{"formula": "CH3CHOH adsorbed on (110)-oriented Mo precovered with ethylbenzene at 1.7 × 10¹⁴ molecules/cm²", "case": "1.75 nm² cell, PhEt: ethylbenzene", "xc": "optB88-vdW//rev-vdW-DF2", "remark": "the same calculation in rev-vdW-DF2 missed its lab check on clean surfaces; the search may have missed a lower arrangement of the layer; the clean surface's cell may differ in width", "change in adsorption energy from the clean surface (positive if weaker) [eV]": 0.20}
{"formula": "the reaction Si3H8* → SiH3SiH2SiH2* + H* on Ru/Si-terminated CsCl-type RuSi(110) precovered with 6.2 CO per nm²", "case": "0.97 nm² cell", "xc": "harmonic transition-state theory on rev-vdW-DF2", "remark": "this method missed its lab check on clean surfaces' barriers", "log10 of the backward rate constant in s⁻¹ (300 °C, per site at unit coverages)": 4.4, "log10 of the reaction probability per collision from the gas (300 °C, if the layer doesn't block it)": -0.2}
{"formula": "α-quartz silicon dioxide", "case": "C_{Si}–Sn_{Si} complex, in its lowest form at each charge", "xc": "r²SCAN", "remark": "not checked against measurements", "lowest principal value of the elastic dipole (positive if it expands the crystal) (charge 0) [eV]": -7.6, "middle principal value of the elastic dipole (positive if it expands the crystal) (charge 0) [eV]": -3.1, "highest principal value of the elastic dipole (positive if it expands the crystal) (charge 0) [eV]": 1.8}
{"formula": "Al1 C1 Ti2", "sg": "P63/mmc", "case": "gallium diffusing by the vacancy mechanism, on Al's site, paired with a vacancy of Al", "xc": "r²SCAN", "Bader charge of Ga (in the lowest state) [e]": -1.21, "magnetic moment of Ga (in the lowest state) [μB]": 0, "relaxation volume (in the lowest state) [Å³]": -1.0, "shortest Ga-Ti distance (in the lowest state) [Å]": 2.85, "shortest Ga-Al distance (in the lowest state) [Å]": 3.05}